First-principles data

According to r2SCAN+rVV10, the reaction C3H8(g) → CH(CH3)2* + H* (dissociative adsorption; CH(CH3)2 goes to the Al atom and H to the N atom) at two bonded surface atoms (bare Al and bare N) on clean AlN(11$\bar{2}$0) surface (1.07 nm² cell) has a change in outward dipole moment per cell from the initial surface to the transition state of 0.01 e Å and a change in the supercell dipole normal to the surface (positive outward), products adsorbed vs. before the step of -0.07 e Å.

According to r2SCAN+rVV10, the reaction O-AlMe(OiPr)* + H2O2 → O-Al(OMe)(OiPr)* + H2O (oxidant's insertion; following O-H* + AlMe2(OiPr) → O-AlMe(OiPr)* + CH4; the grafted Al is bonded to one O and one OH of the surface) on α-cristobalite SiO2(101) with 4.9 single silanols per nm² (1.63 nm² cell) has a Δμ$_{z}$ per cell (z outward, surface after the step minus surface before, any gaseous product removed) of 0.01 e Å.

At the r2SCAN+rVV10 level, the etch step (*Ge)(*GeH)2Ge(OH) + H2O(g) + H2O(g) → (*GeH)2Ge(OH)2 + *GeH + H2O(g) (H2O breaking the Ge-Ge back bond, with a second H2O as the proton's relay) on H-covered Ge(110) with one adatom bound to each topmost Ge (1.36 nm² cell) shows an outward surface dipole change per cell from before to after the step, with any gas-phase product removed of -0.07 e Å.

At the r2SCAN+rVV10 level, the etch step CH3Cl(g) → CH3 (on 1 As) + Cl (on 1 In) (CH3Cl breaking its C-Cl bond) on InAs(110) (clean surface) (1.57 nm² cell) shows a change in outward dipole moment per cell from the initial surface to the transition state of -0.02 e Å and an outward supercell dipole with surface-bound products minus that of the starting surface of -0.19 e Å.

At the r2SCAN+rVV10 level, the etch step (*N)2(*NH)SiH + HCl(g) → (*N)(*NH)SiHCl + *NH (HCl breaking the Si-N back bond (to *N)) on β-Si3N4(0001) with 6.0 Si-H and 6.0 NH per nm² (1.50 nm² cell) shows an outward supercell dipole with surface-bound products minus that of the starting surface of -0.39 e Å.

According to r2SCAN+rVV10, the reaction O-H* + AlMe2Cl → O-AlMe2* + HCl (first ligand exchange) on hydroxylated α-Al$_{2}$O$_{3}$(0001) with 15.3 bridging OH per nm² (1.37 nm² cell) has a Δμ$_{z}$ per cell (z outward, surface after the step minus surface before, any gaseous product removed) of -0.74 e Å.

At the r2SCAN+rVV10 level, the etch step (*Si)SiBr3 + HBr(g) → *SiH + SiBr4(g) (HBr breaking the last Si-Si back bond; once the site has reacted with 2 HBr) on Si(111), with one H on each top Si atom (1.15 nm² cell) (remark: may include the relief of strain in an etched pit) shows an outward surface dipole change per cell from before to after the step, with any gas-phase product removed of 0.21 e Å.

According to r2SCAN+rVV10, the etch step NF3(g) → F (on 1 C) + NF2 (near the surface, with no covalent bond to it) (NF3 breaking its N-F bond) on clean C(100)-(2×1) diamond with symmetric dimers (1.01 nm² cell) (remark: r2SCAN+rVV10's magnetism here may be an artefact) has a change in outward dipole moment per cell from the initial surface to the transition state of 0.01 e Å.

According to r2SCAN+rVV10, the reaction Te(C2H5)2(g) → TeC2H5* + C2H5* (dissociative adsorption; TeC2H5 goes to the In atom and C2H5 to the P atom) at two bonded surface atoms (bare In and bare P) on clean InP(110) surface (1.47 nm² cell) has a change in outward dipole moment per cell from the initial surface to the transition state of 0.52 e Å and a change in the supercell dipole normal to the surface (positive outward), products adsorbed vs. before the step of 0.09 e Å.

According to r2SCAN+rVV10, the etch step (*Ge)2(*GeH)SiF + HF(g) + H2O(g) → (*Ge)(*GeH)SiF2 + *GeH + H2O(g) (HF breaking the Si-Ge back bond, with H2O as the proton's relay) on Si0.5Ge0.5(100)-(2×1), with one H on each dimer atom (at the Si that starts bonded to F at 1.61, Ge at 2.38, Ge at 2.39 and Ge at 2.45 Å, whose 2.39 Å bond breaks, 1.22 nm² cell) (remark: one random arrangement of the alloy; the saddle covers only a later part of the step) has a change in outward dipole moment per cell from the initial surface to the transition state of 0.24 e Å, a Hirshfeld charge on the reacting Ge atom at the transition state of -0.09 e, a Hirshfeld charge on the reacting Si atom at the transition state of 0.28 e, a Hirshfeld charge on the reacting F atom at the transition state of -0.16 e and a Hirshfeld charge on the reacting O atom at the transition state of -0.09 e.

At the r2SCAN+rVV10 level, a neutral Sc atom on Al's site in H-covered AlN(000$\bar{1}$) (H on three top atoms in four, 1.00 nm² cell) shows a change in the cell's outward dipole (with Sc in the second atomic layer, from the slab with Sc in the sixth atomic layer) of -0.01 e Å and a change in the cell's outward dipole (with Sc in the fourth atomic layer, from the slab with Sc in the sixth atomic layer) of 0.08 e Å.

At the r2SCAN+rVV10 level, a neutral P atom on N's site in H-covered AlN(0001) (H on three top atoms in four, 1.00 nm² cell) shows a change in the cell's outward dipole (with P in the fourth atomic layer, from the slab with P in the sixth atomic layer) of -0.04 e Å.